Computed values

[r²SCAN] NaMg₄Nb₄WRu₂ (P4/mmm): magnetic moment = 0.00 Bohr magnetons per atom
[r²SCAN] LiBTeO5 (Cc): magnetic moment = 0.00 Bohr magnetons per atom
[r²SCAN+D4] Th₂HfTe₆ (R3̄): magnetic moment = 0.00 Bohr magnetons per atom
[r²SCAN] HfMoC₂ (R3m): magnetic moment = 0.00 Bohr magnetons per atom
[HSE] K₂MgSnO₄ (Pc): magnetic moment = 0.00 Bohr magnetons per atom
[r²SCAN+U+rVV10] MnP₄O₁₁ (Cmme) (remark: the magnetic order is undecided): magnetic moment = 0.31 Bohr magnetons per atom
[optB88-vdW] TcAs₂ (Pnnm): magnetic moment = 0.00 Bohr magnetons per atom
[r²SCAN] WO₃ (P2₁/c): magnetic moment = 0.00 Bohr magnetons per atom
[r²SCAN+rVV10] Cd₂Sb₂Se₃S₂ (P6₃mc): magnetic moment = 0.00 Bohr magnetons per atom
[r²SCAN] Zn₂AlSiPSe₄ (C222₁): magnetic moment = 0.00 Bohr magnetons per atom
[r²SCAN] TaAu₄Al (Cmmm) (remark: the magnetic order is undecided): magnetic moment = 0.00 Bohr magnetons per atom
[PBE0] CeZr6Sn16TcO48 (C2/m) (remark: the magnetic order is undecided): magnetic moment = 0.04 Bohr magnetons per atom
[r²SCAN] Ca₈Cu₈BiP₇ (P6̄m2): magnetic moment = 0.00 Bohr magnetons per atom
[r²SCAN] Fe₄SnSb₃ (Amm2) (remark: the magnetic order is undecided): magnetic moment = 1.37 Bohr magnetons per atom
[r²SCAN] Mo₂N₃ (P6₃/mcm): magnetic moment = 0.00 Bohr magnetons per atom
[r²SCAN] LuNi₂Al₃ (P6/mmm): magnetic moment = 0.00 Bohr magnetons per atom
[r²SCAN+U] Cr₃Sb₅O₁₆ (Cc): magnetic moment = 0.00 Bohr magnetons per atom
[r²SCAN] Ba₅Cu₂Cr₂O₇Te₂ (I4/mmm): magnetic moment = 0.00 Bohr magnetons per atom
[GGA-PBEsol] Ag₂WO₄ (Fd3̄m): magnetic moment = 0.00 Bohr magnetons per atom
[r²SCAN] La₃InO₆ (P2₁/c): magnetic moment = 0.00 Bohr magnetons per atom
[r²SCAN+rVV10] Sr₂NbO₄ (I4/mmm): magnetic moment = 0.00 Bohr magnetons per atom
[r²SCAN0] K₂Mo₃O₁₀ (C2/c): magnetic moment = 0.00 Bohr magnetons per atom
[r²SCAN+rVV10] CsSc₄O₂N₃ (P6₃/mmc): magnetic moment = 0.00 Bohr magnetons per atom
[r²SCAN] NaSbSe₂ (Fd3̄m): magnetic moment = 0.00 Bohr magnetons per atom